First-principles data

At the DFT-PBE level, ScGa3Al2N6 (#156) (at 4 GPa) shows a volumetric change of -2.217 %.
At the DFT (LDA) level, Si2CGe (P3m1) (at 4 GPa) shows a volumetric change of -4.204 %.
According to DFT (LDA), IrPd3 (P-6m2) (at 6 GPa) has a volumetric change of -2.119 %.
At the DFT (r2SCAN) level, GaAlBN3 (#156) (at 6 GPa) shows a volumetric change of -2.448 %.